Rh4NiCu5 (P3m1) (+1% biaxial strain in (0001), no Poisson relaxation) was studied in HISS, where its density of states N(E) averaged over approximately E_F ± 0.2 eV equals 0.280 states/eV per atom, its spin polarization near the Fermi level equals -11.24 % and its largest local spin magnetic moment μ_spin equals 1.437 μB.
Within DFT (r2SCAN), Hf2TiCrN4 (Pmm2) (+1.6% biaxial strain in (100), no Poisson relaxation) is found to have a density of states N(E) averaged over approximately E_F ± 0.2 eV of 0.369 states/eV per atom, a spin polarization near the Fermi level of -3.24 % and a largest local spin magnetic moment μ_spin of 2.824 μB.
Within DFT-PBEsol, WFe3Si2 (P4/mmm) (at 12 gigapascals) is found to have a density of states N(E) averaged over approximately E_F ± 0.2 eV of 0.515 states/eV per atom.
Within MS-B86bl, Zr2Al3 (Fdd2) (-3% biaxial strain in the (001) plane, other dimensions held) is found to have a density of states N(E) averaged over approximately E_F ± 0.2 eV of 0.508 states/eV per atom, a total energy per atom referenced to zero strain of 30.68 meV atom⁻¹ and a direction-averaged in-plane stress σ_ip (positive for tension) of -9.353 GPa.